Simulation summary

Calculations on the (211) surface of ReSi (P213) with DFT (r2SCAN) yield a surface energy per unit area of 2.67 J/m^2.
With hybrid DFT (HSE06), we obtain for Cu2GeTeS2 (Imm2) a mean atomic volume of 21.2 Å³ per atom.
With DFT (r2SCAN), we obtain for Cd8CuAg16Si7O32 (P1) a formation enthalpy of -1.34 eV/atom.
With DFT-PBEsol, we obtain for an iron interstitial defect (Fe_{i}) in ordered Hf0.5Ti0.5N (R-3m) an E_bind (single Fe interstitial) of -4.81 eV, a change in cell volume induced by one extra iron atom of 16.4 Å^3 and a Δμ_tot of the cell upon incorporation of a single Fe atom of 0.00 μ_B.
Calculations on Ni12Pr2Si7 (P-6) with DFT (r2SCAN) yield a mean atomic volume of 13.0 Å³ per atom.
With r2SCAN+rVV10, we obtain for ordered Sn0.75Si0.25(2 1 1) surface (P-4m2) (remark: perhaps lowered by a distortion) a surface energy per unit area of 0.86 J/m^2.
With hybrid DFT (HSE06), we obtain for a neutral vacancy on the oxygen sublattice (V_{O}) in CsAlO2 (cesium aluminate) (Fd-3m) (O-rich) an E_form of 6.43 eV.
Calculations on NaNdC2O6 (Pmc21) with DFT (r2SCAN) yield a shear modulus of 37 GPa and a Young's modulus of 96 GPa.
Calculations on Sr3(AsO4)2 (strontium arsenate) (R-3m) with hybrid DFT (HSE06) yield a calculated smallest direct gap of 6.21 eV and a bandgap calculated with spin–orbit coupling (SOC) of 6.14 eV.
Calculations on PtMgSr(1 0 1) surface (Pnma) with BEEF-vdW, on RPBE's structures yield a H adsorption energy (BEEF-vdW) of -0.32 eV, a BEEF-vdW adsorption energy of CO of -1.01 eV and a hydrogen adsorption energy minus CO adsorption energy calculated with the BEEF-vdW functional of 0.69 eV.
Calculations on IrYGe (Pnma) with hybrid DFT (HSE06) yield a calculated energy gap of 0.00 eV.
Calculations on Sn2La (Cmcm) with r2SCAN+rVV10 yield a shear modulus of 29 GPa and a Young's modulus of 74 GPa.
Calculations on Nb2NiMg2O8(0 0 1) surface (C2/c) with DFT (r2SCAN) yield a surface energy per unit area of 1.22 J/m^2.
Calculations on SnTm4Se3 (I4/mmm) with DFT (r2SCAN) (remark: 4f moments left out) yield a net spin moment of 0.00 Bohr magnetons per atom.
Calculations on Sc5GaS4 (I4/m) with DFT (r2SCAN) yield a formation enthalpy of -1.83 eV/atom.
With RPA on RPBE's orbitals, for r2SCAN+rVV10's lowest face, we obtain for cubic antiperovskite AuCa3N a surface energy in the random phase approximation of 0.75 J/m^2.